Calculated properties

Q: What does rev-vdW-DF2 give for TiMnTe4 [P-3m1] (at 0.5 GPa)?
A: The magnetic moment per atom is 0.45 Bohr magnetons per atom.

Task: estimate the LDA result for B2 MnPd (+2% biaxial strain in the (110) plane) (remark: not the ground state).
Answer: magnetic moment per atom 2.14 Bohr magnetons per atom

Q: What does PBEsol+SOC give for CoPtCu10 [C2/m]?
A: The magnetic moment per atom is 0.10 Bohr magnetons per atom.

Q: What does AM05 give for alpha-BiFeO3 (+2% biaxial strain in the (10-10) plane)?
A: The magnetic moment per atom is 0.00 Bohr magnetons per atom.
In the lab, BiFeO3 (perovskite) shows a saturation moment per atom of 0.01 μB (in a saturating field, 5 K, weak ferromagnetism of canted antiferromagnet, epitaxial film, SQUID magnetometry).

Task: estimate the MS-B86bl result for L12 Fe3Pt [Pm-3m].
Answer: magnetic moment per atom 2.25 Bohr magnetons per atom
In experiments on it, the saturation moment per atom is 2.2 μB (Cu3Au (L1_2) type, ordered, extrapolated to 0 K, magnetization).

Q: What does LDA give for PtRh4Au4 [I4/mmm]?
A: The magnetic moment per atom is 0.22 Bohr magnetons per atom.

Task: estimate the AM05 result for MnFeAuAl3 [I4/mmm].
Answer: magnetic moment per atom 0.34 Bohr magnetons per atom

Task: estimate the rSCAN result for NiSn [P6_3/mmc] (on the lattice of PtSn).
Answer: magnetic moment per atom 0.00 Bohr magnetons per atom

Task: estimate the PBEsol result for LaNiO2 [P4/mmm] (-0.8% biaxial strain in the (001) plane).
Answer: magnetic moment per atom 0.02 Bohr magnetons per atom

Q: What does PBEsol give for Nd2W2O9 [P-1]?
A: The magnetic moment per atom is 0.46 Bohr magnetons per atom.

Q: What does r²SCAN give for Ti3Cu4 [I4/mmm] (+0.5% uniaxial strain along [001])?
A: The magnetic moment per atom is 0.06 Bohr magnetons per atom.

Task: estimate the r²SCAN result for CuNiO2 [C2/m].
Answer: magnetic moment per atom 0.25 Bohr magnetons per atom